Calculated properties

Mg₃HgS₃Te (P3m1, No. 156) | PET-MAD-S 1.6+D3(BJ) (machine-learned potential) | elastic constant C44 14.77 GPa | Hill-averaged Poisson ratio 0.355 | longitudinal sound speed in the polycrystalline material 4.265 km s⁻¹ | transverse elastic wave velocity in the polycrystal 2.022 km s⁻¹ | Debye temperature from elastic constants 229.8 K
Pd₂RuMg₃Ge₃ (P6̄2m, No. 189) | PET-OMAD-S (machine-learned potential) | elastic constant C44 55.83 GPa | Hill-averaged Poisson ratio 0.313 | longitudinal sound speed in the polycrystalline material 4.970 km s⁻¹ | transverse elastic wave velocity in the polycrystal 2.594 km s⁻¹ | Debye temperature from elastic constants 344.5 K
VTa₅Si₄ (P4/m, No. 83) | PET-OMat-S (machine-learned potential) | elastic constant C44 137.9 GPa | Hill-averaged Poisson ratio 0.261 | longitudinal sound speed in the polycrystalline material 5.560 km s⁻¹ | transverse elastic wave velocity in the polycrystal 3.164 km s⁻¹ | Debye temperature from elastic constants 420.2 K
ScYGe (I4/mmm, No. 139) | PET-OMat-S (machine-learned potential) | elastic constant C44 41.33 GPa | Hill-averaged Poisson ratio 0.230 | longitudinal sound speed in the polycrystalline material 5.066 km s⁻¹ | transverse elastic wave velocity in the polycrystal 3.000 km s⁻¹ | Debye temperature from elastic constants 345.8 K